Calculated properties

PBE0-D3(BJ)//ωB97X-D3(BJ) predicts that the reactant complex of the gas-phase insertion ZnCl2 + SiF2 → Zn(SiClF2)Cl (singlet) (remark: not checked against measurements) has an enthalpy at 298 K relative to the separated reactants of -40.1 kJ/mol.
r²SCAN+rVV10 gives the reaction Si-O + HF → Si-F + H-O of one molecule with one Si-O bond in amorphous Al2SiO5 (at one 1.72 Å bond picked for a low transition state, with the attacked Si bonded to 5 O, and the leaving O to 1 Si and 2 Al at angles of 98° and 132° to the bond) (remark: a learned potential made the glass; the molecule splits at another bond first) a zero-point correction to the reaction energy (from the free gas and the empty glass) of 0.13 eV.
transition-state theory on PBEsol with r²SCAN+rVV10's prefactor gives an adsorbed Ru monomer on W(110) stretched biaxially by 3% (remark: not checked against measurements) a rate per path of hopping in the easiest direction (25 °C) of 0.0041 s⁻¹, a rate per path of hopping in the easiest direction (100 °C) of 3.4 s⁻¹, a rate per path of hopping in the easiest direction (250 °C) of 7500 s⁻¹ and a rate per path of hopping in the easiest direction (400 °C) of 530000 s⁻¹.
LAK on r²SCAN geometries gives a Ga atom (bonded to 5 O at 1.88 to 2.05 Å) (the lower in coupling of 2 such) in amorphous-phase Ga₂O₃ (melt-quench model no. 3, without defects) (remark: such values missed their lab check; a learned potential made the glass) a quadrupole coupling C_Q of ⁷¹Ga of -13.6 MHz.
B2GP-PLYP-D3(BJ)//ωB97X-D3(BJ) predicts that the gas-phase ion-pair formation e⁻ + InMe2(AsH3) → InMe2⁻ + AsH3⁺ + e⁻ (remark: not checked against measurements) has a thermochemical threshold energy at 0 K of 8.64 eV.
RPBE predicts that Bᵢ migration in rock-salt TiN (path: the lowest for long-range travel) (remark: a rival form or path lies close; not checked against measurements) has a lowest principal value of the saddle's elastic dipole less the ground state's orientation average (positive if it expands the crystal) of -2.8 eV, a middle principal value of the saddle's elastic dipole less the ground state's orientation average (positive if it expands the crystal) of -2.8 eV and a highest principal value of the saddle's elastic dipole less the ground state's orientation average (positive if it expands the crystal) of 15.8 eV.
r²SCAN+rVV10 predicts that P42/nmc tetragonal Hf₀.₅Zr₀.₅O₂, Al on 12.5% of cation sites, compensating O vacancies on 3.12% of O sites (fully relaxed, single Hf₁₄Zr₁₄Al₄O₆₂ SQS) (remark: the tetragonal cell is distorted, and is tetragonal only on average) has an effective coordination number of O of 3.1 and a mean bond length of O of 2.083 Å.
hybrid DFT (HSE06) predicts that molybdenum replacing zirconium in baddeleyite (ZrO₂) (total magnetization (μB): 2 for q = 0, 3 for q = -1) (remark: such barriers missed their lab check, and real ones can be far lower) has a classical capture barrier from the configuration-coordinate curves (electron capture at charge 0) of 0.00 eV and a Marcus capture barrier (electron capture at charge 0) of 0.00 eV.
transition-state theory on r²SCAN+rVV10 predicts that tricarbonyl(trimethylenemethane)ruthenium adsorbed on a full inhibitor layer of benzotriazole (bound by benzotriazole + NH2* → C6H4N3* + NH3; 3.4 per nm²), less one molecule per cell, on amorphous Si₃N₄ film surface with NH₂ and NH site densities of 4.3 and 4.3 nm⁻², respectively (1.16 nm² supercell) (remark: not checked against measurements; one patch of a glass that a learned potential made; the slab has a lower form; with estimated vibrations) has a Arrhenius activation energy of molecular desorption (250 °C) of 0.63 eV, a log10 of the prefactor of molecular desorption in s⁻¹ (250 °C) of 17.6, a log10 of the rate constant of molecular desorption in s⁻¹ (150 °C) of 10.1, a log10 of the rate constant of molecular desorption in s⁻¹ (250 °C) of 11.5 and a log10 of the rate constant of molecular desorption in s⁻¹ (350 °C) of 12.5.
HSE06 on r²SCAN+rVV10 geometries gives polar orthorhombic (Pca21) HfO2 ((011) film at +2% biaxial strain) (remark: not checked against measurements) a theoretical band gap of 6.11 eV.
r²SCAN with HSE06 band edges predicts that interstitial Ar in 3C-SiC (F-43m) (with the pure elements as reservoirs) (remark: a lower state may be missing; not checked against measurements) has a formation energy with Fermi level in mid gap of 13.83 eV and a most stable charge with Fermi level in mid gap of 2 e.
DFT (r2SCAN) gives an additional Cl atom in a-MoN (in one cell, at the most stable site, with nearby atoms Mo 2.38, Mo 2.41, Mo 2.49, N 2.61, N 2.71 Å away) (remark: a most stable site has a host atom moved to another place, and a lower one may have been missed; a learned potential made the glass) a vibrational frequency of Cl in the fixed host (lowest of three modes) of 184 cm⁻¹, a vibrational frequency of Cl in the fixed host (middle of three modes) of 269 cm⁻¹ and a vibrational frequency of Cl in the fixed host (highest of three modes) of 398 cm⁻¹.
PBE0-D3(BJ) gives the gas-phase reaction GaMe2(StBu) → GaMe2(SH) + Me2C=CH2 a magnitude of the transition state's imaginary frequency of 852 cm-1, a C-H distance in the transition state (breaking bond) of 1.216 Å, a S-C distance in the transition state (breaking bond) of 2.852 Å and a S-H distance in the transition state (forming bond) of 1.896 Å.
CCSD(T)//PBE0-D3(BJ) predicts that the gas-phase reaction PtMe2(PMe3)2 → PtMe2(PMe3) + PMe3 (remark: not checked against measurements) has a bond dissociation enthalpy at 298 K of 187.6 kJ/mol.
DFT (r2SCAN) predicts that GeTe (R3m) (polar rhombohedral structure, in tension along [10-10], other stresses relaxed) (remark: past the peak, where the crystal may have given way) has a strain energy (at 2.5% tensile strain) of 3.0 meV/atom.
PBE0-D3(BJ)/SMD//B3LYP-D4 predicts that the aqueous cleavage of the Si-N bond of SiF3-NHSiH3 (a cluster model of silicon nitride) by NH3 (3 further explicit waters, etchant at 1 mol/L, associative path) (remark: this method missed its lab check) has a Gibbs energy of the fourth transition state relative to the separated reactants (Si-N breaks, 25 °C) of -2.3 kJ/mol and a Gibbs energy of the product complex relative to the separated reactants (25 °C) of -24.6 kJ/mol.
PBE0-D3(BJ) gives the gas-phase reaction SiH2Br2 + NH3 → SiHBr2(NH2) + H2 a magnitude of the transition state's imaginary frequency of 1490 cm-1, a N-H distance in the transition state (breaking bond) of 1.255 Å, a Si-H distance in the transition state (breaking bond) of 1.774 Å, a H-H distance in the transition state (forming bond) of 1.093 Å and a Si-N distance in the transition state (forming bond) of 1.837 Å.
rev-vdW-DF2 gives Ru(cyclo[C(CHCH3)CHCHCHCH])(dmpd) adsorbed on Ru(10-11) (dmpd: 2,4-dimethylpentadienyl) (remark: close to its periodic image, so may depend on the cell's size; some starts fell apart, so it may be short-lived) a net Bader charge on the adsorbate of -1.00 e, a work function change on adsorption (one adsorbate per 1.59 nm²) of -1.20 eV and a highest harmonic wavenumber of the adsorbate of 3095 cm-1.
DFT (PBEsol) gives Ba-substituted Ruddlesden-Popper Sr₂TiO₄ (4 Ba on Sr sites per 4 f.u.) (lowest arrangement found, stress-free, space group P4/nmm, the ideal Ruddlesden-Popper cell's axes a ≤ b) (remark: not checked against measurements) a lattice constant a of 3.929 Å, a lattice constant b of 3.929 Å, a lattice constant c of 12.859 Å, a volume per formula unit of 99.24 Å³ and a mean bond angle at the anions that join octahedra of 179.9 degrees.
rev-vdW-DF2 gives the surface reaction Si₂H₆(ads) → SiH₃SiH₂(ads) + H(ads) on Ni/Si-terminated NiSi(111) with 2.6 Si adatoms per nm² (surface cell area 1.16 nm²) (remark: not checked against measurements) a reaction energy (each species adsorbed separately) of -0.78 eV.
DFT (r2SCAN) predicts that an O atom (bonded to 1 Ga and 3 Zn; 3.40 Å from the defect) at interstitial H (charge +1; as a hydroxyl; nearest metals Zn at 2.4 Å, In at 2.7 Å, In at 2.7 Å, In at 2.7 Å and Ga at 3.4 Å) in amorphous In-Ga-Zn-O (In:Ga:Zn = 3:1:2) (remark: such values missed their lab check; a learned potential made the glass) has a quadrupole coupling C_Q of ¹⁷O of -0.83 MHz and a field-gradient asymmetry η of 0.76.
DFT (r2SCAN) gives the (213̄3) twin boundary of HCP Hf a shortest Hf-Hf distance of 2.91 Å.
scalar-relativistic r²SCAN predicts that a single gas-phase pair of neutral Li and Mn atoms (lowest-lying state found, unrestricted orbitals) (remark: spin-contaminated, so the true ground state's may differ) has a net number of unpaired spins (1.1 Å apart) of 2, a net number of unpaired spins (1.2 Å apart) of 2, a net number of unpaired spins (1.4 Å apart) of 4, a net number of unpaired spins (1.5 Å apart) of 4, a net number of unpaired spins (1.6 Å apart) of 4 and a net number of unpaired spins (1.8 Å apart) of 4.
transition-state theory on r²SCAN+rVV10 gives the reaction O-[C5H13O2Si]* + MoCl5 → O-MoCl4* + [C5H13O2Si]Cl at a full inhibitor layer of trimethoxy(propyl)silane (bound by Si(nPr)(OMe)3 + H* → SiC5H13O2* + CH4O; 2.8 per nm²) on amorphous SiO2 with 4.1 OH per nm² (1.45 nm² cell, gas at 10 Pa) (remark: not checked against measurements; an unconfirmed saddle; one patch of a glass that a learned potential made; the separated products may be too high; the slab has a lower form; with estimated vibrations) a log10 of the net rate per site in s⁻¹, ignoring competing reactions (250 °C) of -18.3, a log10 of the net rate per site in s⁻¹, ignoring competing reactions (400 °C) of -14.4 and a log10 of the net rate per site in s⁻¹, ignoring competing reactions (550 °C) of -11.8.